Computed values

[r²SCAN] orthorhombic O3TeZn [Pnma]: density = 6.54 g/cm³, energy above competing phases = 65 meV/atom, cohesive energy = 3.71 eV/atom [measured: O3TeZn (Pbca): density = 5.31 g/cm³ (experimental, not X-ray density)]
[r²SCAN] orthorhombic GeTc11 [Pmm2], spin polarisation off: density = 11.23 g/cm³, cohesive energy = 6.10 eV/atom, states at Fermi level = 0.729 per eV per atom
[PBEsol] rhombohedral CHfHgTa [R3m]: density = 14.99 g/cm³, energy above competing phases = 56 meV/atom, states at Fermi level = 0.59 per eV per atom
[r²SCAN] cubic AsSiV6 [Pm-3]: density = 6.57 g/cm³, energy above competing phases = -6 meV/atom, cohesive energy = 4.95 eV/atom, states at Fermi level = 1.11 per eV per atom
[r²SCAN+rVV10] orthorhombic InSbSe3 [Pnma]: density = 5.80 g/cm³, energy above competing phases = -10 meV/atom, cohesive energy = 3.20 eV/atom [measured: InSbSe3 (α, orthorhombic): density = 6.11 g/cm³ (calculated from lattice parameters)]
[r²SCAN] W2RuB6 [Cmcm]: density = 10.60 g/cm³, energy above competing phases = 9 meV/atom, cohesive energy = 6.95 eV/atom, states at Fermi level = 0.21 per eV per atom
[r²SCAN+rVV10] rhombohedral AsCsSr2 [R-3m]: density = 2.89 g/cm³, energy above competing phases = 126 meV/atom, cohesive energy = 2.67 eV/atom, states at Fermi level = 0.50 per eV per atom
[r²SCAN+rVV10] Ba3NiO4 [I4/mmm]: density = 6.52 g/cm³, energy above competing phases = 95 meV/atom, cohesive energy = 5.25 eV/atom
[r²SCAN+rVV10] tetragonal Al2MgSc [P42/mmc]: density = 2.76 g/cm³, energy above competing phases = 50 meV/atom, cohesive energy = 3.73 eV/atom, states at Fermi level = 0.32 per eV per atom
[r²SCAN+U+rVV10] hexagonal B3F7N2V2 [P-6c2]: density = 2.73 g/cm³, energy above competing phases = 33 meV/atom
[r²SCAN] rhombohedral Ca2N [R-3m]: density = 2.18 g/cm³, energy above competing phases = -77 meV/atom, states at Fermi level = 0.27 per eV per atom
[r²SCAN+rVV10] orthorhombic GeMg2S4 [Imma]: density = 2.96 g/cm³, energy above competing phases = 167 meV/atom, cohesive energy = 3.87 eV/atom